Computed values

According to DFT-HSE06, NiPb4 (P3121) has a volume of 26 Å³ per atom.
Experimentally, SnS2 (P-3m1) has a formation enthalpy of -40 kcal/mol (298 K). At the DFT-r2SCAN level, tin(IV) sulfide (SnS2) (Fd-3m, no. 227) shows a formation energy of -0.5 eV per atom.
At the DFT-PBEsol level, Au1 Ru5 (P4/mmm, no. 123) shows a lowest optical phonon at the zone centre (negative if imaginary) of 81.33 cm⁻¹.
According to MS-PBEl, Ba2Mg2As2O (I4/mmm) has an electron effective mass of 0.20 electron masses.
According to DFT-r2SCAN, Eu1 Ge1 Li2 S4 (I-42m, no. 121) ((100) in-plane biaxial strain of -0.75%) has a magnetic moment of 0.9 μB per atom.
At the DFT-PBEsol level, Hf3 In3 Sc2 (Immm, no. 71) shows a lowest optical phonon at the zone centre (negative if imaginary) of 73.96 cm⁻¹.
At the HSE06+D3(BJ) level, Hf2 Pt3 S5 Se5 (P3m1, no. 156) shows a computed smallest direct gap of 1.208 eV.
At the PET-MAD-S 1.6 (machine-learned potential) level, Ba2 Se6 Sr1 W1 (C2/m, no. 12) (remark: without LO-TO splitting) shows a highest zone-center phonon of 256 cm⁻¹.
At the DFT-PBEsol level, In2AlN3 (P3m1) (+1.5% uniaxial strain along [0001]) (remark: doubtful: the gap is so narrow that the bands may be inverted) shows a hole mass (harmonic mean over directions) of 0.172 m_e.
According to DFT-r2SCAN, B2 Ga2 Ru3 (Cmmm, no. 65) (uniaxial [001] strain of +2.4%) has a density of states within about 0.2 eV of the Fermi level of 0.500 states/eV per atom, an energy relative to the unstrained cell of 5.801 meV/atom and a uniaxial stress, positive in tension of 5.169 GPa.
According to rMS-RPBEl, Al3 Zn2 (P-3m1, no. 164) has a density of states within about 0.2 eV of the Fermi level of 0.396 states/eV per atom.
At the DFT-r2SCAN level, Cu2HgTiS4 (I-42m) (+0.75% uniaxial strain along [100]) shows an electron effective mass of 0.66 electron masses.